DFT results

With one-shot HSE06 on r2SCAN+rVV10 orbitals and geometries, we obtain for a freestanding Hf0.5Zr0.5O2 membrane with (100) faces and 4 cation layers, derived from the centrosymmetric Pbcn polymorph (indexing cell: 4.9 × 5.7 × 5.2 Å, cation order: alternating Hf/Zr planes, adsorbates: none) (remark: this method missed its lab check; the k-mesh can miss a band edge) an ionisation energy I from bulk Ev (mean of top and bottom faces) of 8.72 eV.
Calculations on a vacuum-separated ZrO2 (010) slab containing 5 cation planes and constructed from the antipolar orthorhombic structure (space group Pbca) (indices defined for lattice constants 10.1, 5.3, 5.1 Å, nothing adsorbed) with r2SCAN+rVV10 (remark: not checked against measurements; the k-mesh can miss a band edge) yield a mean IE of the two faces of 8.16 eV, a χ (mean of both faces) of 4.51 eV and a computed bandgap (counting any surface states) of 3.65 eV.
With one-shot HSE06 on r2SCAN+rVV10 orbitals and geometries, we obtain for a freestanding rutile-type TiO2 (P42/mnm) nanosheet with (100) faces and a thickness of 6 cation layers (double-sided adsorption, 1 NH3 per side per (2×2) cell of 54 Å²) (remark: this method missed its lab check; sensitive to the arrangement of H; the k-mesh can miss a band edge) an ionisation energy I from bulk Ev (mean of top and bottom faces) of 7.16 eV.
With one-shot HSE06 on r2SCAN+rVV10 orbitals and geometries, we obtain for a substrate-free HfO2 film 10 cation layers thick, cut parallel to the (-111) plane of the monoclinic P21/c crystal (no adsorbates) (remark: not checked against measurements; the k-mesh can miss a band edge) a mean IE of the two faces of 7.60 eV, a χ (mean of both faces) of 2.25 eV and a computed bandgap (counting any surface states) of 5.35 eV.
Calculations on an unsupported w-GaN(11-20) film (P6_3mc, 16 cation layers) (no adsorbates) with one-shot HSE06 on r2SCAN+rVV10 orbitals and geometries (remark: not checked against measurements; the k-mesh can miss a band edge) yield a mean IE of the two faces of 6.66 eV, a χ (mean of both faces) of 3.57 eV and a computed bandgap (counting any surface states) of 3.09 eV.
Calculations on an unsupported w-AlN(11-20) film (P6_3mc, 10 cation layers) (4 H2O adsorbed on each surface per 27 Å² cell) with one-shot HSE06 on r2SCAN+rVV10 orbitals and geometries (remark: this method missed its lab check; some molecules are loosely bound and turn easily; sensitive to the arrangement of H; the k-mesh can miss a band edge) yield an ionisation energy I from bulk Ev (mean of top and bottom faces) of 7.70 eV.